First-principles data

| Formula | Symmetry | Case | Theory | Remark | Result |
|---|---|---|---|---|---|
| ordered PtS$_{0.6}$Se$_{1.4}$ | Cm | - | PBE+D3(BJ) | - | density of states within about 0.4 eV of the Fermi level 0.231 states/eV per atom |
| VSn3S7Se | P3m1 | - | GGA-PBE | - | density of states within about 0.4 eV of the Fermi level 0.227 states/eV per atom; spin polarisation near the Fermi level 77.34 %; largest spin moment on one atom 1.516 μB |
| W2MoReS8 | P3m1 | - | GGA-PBEsol | - | density of states within about 0.4 eV of the Fermi level 0.249 states/eV per atom |
| Sr$_2$Cu$_3$O$_4$I$_2$ | I4/mmm | - | GGA-PBEsol | doubtful | density of states within about 0.4 eV of the Fermi level 0.315 states/eV per atom; largest spin moment on one atom 0.000 μB; spin polarisation near the Fermi level 11.56 % |
| Ga$_2$InB$_3$As$_6$ | R3 | under an applied pressure of 3 GPa | rev-vdW-DF2 | - | density of states within about 0.4 eV of the Fermi level 0.209 states/eV per atom |
| Mn$_5$S$_8$ | C2/m | - | GGA-PBEsol | - | density of states within about 0.4 eV of the Fermi level 0.658 states/eV per atom; spin polarisation near the Fermi level 1.87 % |
| RuCo2NiSi8 | C2/m | +2% biaxial strain in the (100) plane, other dimensions held | GGA-PBEsol | - | density of states within about 0.4 eV of the Fermi level 0.394 states/eV per atom; energy relative to the unstrained cell 12.90 meV/atom; mean in-plane stress, positive in tension 7.571 GPa |
| ordered WSnS$_{1.5}$Se$_{2.5}$ | P3m1 | under an applied pressure of 2 GPa | LDA | - | density of states within about 0.4 eV of the Fermi level 0.293 states/eV per atom |
| AuAg$_9$In$_2$ | P4/mmm | -2.4% (100) biaxial strain | LDA | doubtful | density of states within about 0.4 eV of the Fermi level 0.266 states/eV per atom |
| Ga$_4$GeTe$_7$ | P-3m1 | lattice parameters set to Sc$_4$GeTe$_7$ values | rev-vdW-DF2 | - | density of states within about 0.4 eV of the Fermi level 0.477 states/eV per atom |
| PtNi$_5$ | Cmmm | ferromagnetically ordered | GGA-PBEsol | - | density of states within about 0.4 eV of the Fermi level 1.563 states/eV per atom; spin polarisation near the Fermi level -59.38 %; largest spin moment on one atom 0.683 μB |
| ordered Zr$_{0.25}$Ti$_{0.75}$Si$_2$ | Amm2 | - | r²SCAN | - | density of states within about 0.4 eV of the Fermi level 0.257 states/eV per atom |
| ordered Si$_{2.5}$Ge$_{0.5}$P$_4$ | Pm | biaxially strained by +3% in the (010) plane, cell otherwise fixed | PBE+D3 | - | density of states within about 0.4 eV of the Fermi level 0.166 states/eV per atom |
| WMo$_2$VTe$_8$ | Pm | - | r²SCAN+rVV10 | - | density of states within about 0.4 eV of the Fermi level 0.357 states/eV per atom |
| Nb3W3C5 | Cm | +0.8% biaxial strain in the (001) plane | GGA-PBE | - | density of states within about 0.4 eV of the Fermi level 0.412 states/eV per atom; energy relative to the unstrained cell 1.770 meV/atom; mean in-plane stress, positive in tension 3.473 GPa |
| Co3TlN | Pm-3m | no spin | r²SCAN | - | density of states within about 0.4 eV of the Fermi level 1.227 states/eV per atom; energy relative to the ferromagnetic start 222.3 meV per Co atom |
| Ge$_2$Si$_9$C | P3m1 | +0.8% (0001) biaxial strain | LAK | - | density of states within about 0.4 eV of the Fermi level 0.041 states/eV per atom |
| delta-molybdenum mononitride | P6$_3$mc | +1.5% (0001) biaxial strain | rev-vdW-DF2 | - | density of states within about 0.4 eV of the Fermi level 0.384 states/eV per atom |
| Mn$_3$InC | Pm-3m | NM calculation | GGA-PBEsol | - | density of states within about 0.4 eV of the Fermi level 1.632 states/eV per atom; energy relative to the ferromagnetic start 171.4 meV per Mn atom |
| RuB$_2$ (ruthenium diboride) | Pmmn | - | AM05 | - | density of states within about 0.4 eV of the Fermi level 0.239 states/eV per atom |
| VSnTe$_4$ | P-3m1 | - | r²SCAN | - | density of states within about 0.4 eV of the Fermi level 0.689 states/eV per atom; spin polarisation near the Fermi level 44.40 %; largest spin moment on one atom 1.783 μB |
| Hf$_2$ZrNbO$_8$ | Amm2 | - | rev-vdW-DF2 | doubtful: the average over energy may be far from the value at the Fermi level itself, and can even change the other way | density of states within about 0.4 eV of the Fermi level 0.304 states/eV per atom |
| V$_2$MoS$_6$ | P4$_2$/mnm | under an applied pressure of 15 GPa | LDA | - | density of states within about 0.4 eV of the Fermi level 0.628 states/eV per atom |
| WTi$_2$VO$_8$ | Pmmm | -1.5% [100] uniaxial strain | GGA-PBE | - | density of states within about 0.4 eV of the Fermi level 0.476 states/eV per atom; spin polarisation near the Fermi level 50.76 %; largest spin moment on one atom 1.242 μB; energy relative to the unstrained cell 2.290 meV/atom; uniaxial stress, positive in tension -4.275 GPa |
| Li$_3$FeN$_2$ (lithium nitridoferrate(III)) | Ibam | under an applied pressure of 12 GPa | GGA-PBEsol | - | density of states within about 0.4 eV of the Fermi level 0.392 states/eV per atom; spin polarisation near the Fermi level -18.00 %; largest spin moment on one atom 0.307 μB |
| SrMnTiSe$_4$ | Imma | +1.5% (001) biaxial strain | GGA-PBEsol | - | density of states within about 0.4 eV of the Fermi level 0.279 states/eV per atom; spin polarisation near the Fermi level 54.19 %; largest spin moment on one atom 4.077 μB; energy relative to the unstrained cell 2.444 meV/atom; mean in-plane stress, positive in tension 1.052 GPa |
| Ti$_3$TaSi$_8$ | Cm | - | GGA-PBE | - | density of states within about 0.4 eV of the Fermi level 0.354 states/eV per atom |
| ordered TiTa$_{1.5}$Nb$_{0.5}$N$_3$ | P-6m2 | - | GGA-PBEsol | - | density of states within about 0.4 eV of the Fermi level 0.340 states/eV per atom |
| Au$_3$In$_5$Sn$_3$Sb | Amm2 | biaxially strained by +1.5% in the (001) plane, cell otherwise fixed | GGA-PBEsol | - | density of states within about 0.4 eV of the Fermi level 0.445 states/eV per atom; energy relative to the unstrained cell 4.493 meV/atom; mean in-plane stress, positive in tension 1.843 GPa |
| Ti3VSi8 | Amm2 | -1.6% biaxial strain in the (001) plane | SCAN | - | density of states within about 0.4 eV of the Fermi level 0.331 states/eV per atom |
| HfZr$_2$Ta$_3$N$_6$ | Pmm2 | - | GGA-PBEsol | - | density of states within about 0.4 eV of the Fermi level 0.368 states/eV per atom |
| Nb$_3$WO$_8$ | P2/m | under an applied pressure of 10 GPa | GGA-PBE | - | density of states within about 0.4 eV of the Fermi level 0.429 states/eV per atom |